{"compound": "Ge2Si2TiZr", "space_group": "#22", "method": "PBE", "lowest optical phonon at the zone centre (negative if imaginary) [cm⁻¹]": 107.6}
{"compound": "Bi2S3Sb2SeTe2", "system": "two-dimensional structure", "method": "WC", "electron affinity [eV]": 4.89}
{"compound": "beta-Li2SO4", "space_group": "P21/c", "system": "(100) surface, 8.1 Å film", "method": "PBE", "computed smallest direct gap [eV]": 5.833}
{"compound": "ZrGeTe", "space_group": "P4/nmm", "method": "PBEsol", "computed gap between filled and empty levels [eV]": 0.000}
{"compound": "LiNaO6Ta2", "space_group": "#146", "method": "MACE-MPA-0 (machine-learned potential)", "volume [Å³/atom]": 12.5}
{"compound": "rock-salt InP", "space_group": "Fm-3m", "method": "PBEsol", "lattice constant a [Å]": 5.458, "density [g/cm³]": 5.957, "mean distance to the nearest neighbour [Å]": 2.729, "shortest distance between two atoms [Å]": 2.729, "measured": "InP (F-43m): density = 4.79 g/cm³ (theoretical density)"}
{"compound": "O8ScTa2Y", "space_group": "#3", "system": "v_{O} (q = 0) (next to 2 Ta and 1 Y), 24-atom cell", "method": "PBEsol", "computed widest gap near the Fermi level [eV]": 2.507, "computed gap between filled and empty levels [eV]": 1.101}
{"compound": "CsCl-type CsI (110) surface", "space_group": "#221", "system": "6.6 Å film", "method": "PBE", "mean distance to the nearest neighbour [Å]": 3.935, "distance between the film's outermost nuclei [Å]": 3.282, "shortest distance between two atoms [Å]": 3.935}
{"compound": "2H-SeZn (10-10) surface", "system": "10.3 Å film", "method": "PET-MAD-S 1.6 (machine-learned potential)", "surface energy [J/m2]": 0.39, "measured": "SeZn (F-43m): surface energy = 0.6 J/m² ((110) face, fracture energy, fracture experiments)"}
{"compound": "Co3Fe", "space_group": "#123", "system": "Pt_{Co} (next to 12 Co), 1 in 24", "method": "PBEsol", "density of states within about 0.4 eV of the Fermi level [states/eV per atom]": 1.196, "spin polarisation near the Fermi level [%]": -39.93, "net spin moment of the cell [μB]": 56.74, "largest spin moment on one atom [μB]": 2.492}
{"compound": "Au2GeSc2Sn", "space_group": "#115", "system": "Zr_{Sc} (site 2 of 2), 1 in 8", "method": "MACE-MPA-0 (machine-learned potential)", "substitution energy [eV]": 0.76}
{"compound": "Fe3Co", "space_group": "Cmmm", "system": "(010) surface, 5.9 Å film", "method": "PBE", "density of states within about 0.2 eV of the Fermi level [states/eV per atom]": 0.932, "spin polarisation near the Fermi level [%]": -41.65, "largest spin moment on one atom [μB]": 2.604}
{"compound": "WSTe", "space_group": "R3m", "system": "sheet, 2 layers", "method": "optB88-vdW", "cleavage energy [J/m2]": 0.59}
{"compound": "hexagonal MoTe2", "system": "two-dimensional structure, 3 layers", "method": "rVV10", "hole mass (harmonic mean over directions) [m_e]": 1.605}
{"compound": "PbTe (010) surface", "space_group": "#194", "system": "7.7 Å film", "method": "r2SCAN", "ionization potential [eV]": 4.98, "measured": "PbTe (Fm-3m): ionisation energy = 5 eV (sum of gap and electron affinity)"}
{"compound": "N3TiZr2", "space_group": "#139", "system": "v_{Zr} (q = 0), 30-atom cell", "method": "PBE", "density of states within about 0.4 eV of the Fermi level [states/eV per atom]": 0.309}
{"compound": "MoS2Se2Ta", "space_group": "#8", "system": "two-dimensional structure, 1 layer", "method": "PBE+D3(BJ)", "cleavage energy [J/m2]": 0.60}
{"compound": "Sn2S3Se", "space_group": "Imm2", "system": "Sb substituting for S (site 2 of 3), 1 in 12", "method": "r2SCAN", "computed gap between filled and empty levels [eV]": 0.000}
{"compound": "O2PbZn (010) surface", "space_group": "#11", "system": "5.5 Å film", "method": "HSE06+D3(BJ)", "computed smallest direct gap [eV]": 3.799}
{"compound": "AlGaO3 (11-20) surface", "space_group": "#161", "system": "9.9 Å film", "method": "PBE", "ionization potential [eV]": 7.06}
{"compound": "Mo2Ta2W", "space_group": "#69", "method": "PBEsol", "density of states within about 0.2 eV of the Fermi level [states/eV per atom]": 0.543}
{"compound": "AlGa3O6", "space_group": "#8", "method": "AM05", "volume [Å³/atom]": 10.4}
{"compound": "C4Hf3Ti", "space_group": "#65", "method": "PBE", "lattice constant a [Å]": 6.485, "lattice constant b [Å]": 9.171, "lattice constant c [Å]": 3.248}
{"compound": "CdHgSTe", "space_group": "R3m", "system": "(11-20) surface, 4.4 Å film", "method": "PBE+D3", "electron affinity [eV]": 3.68}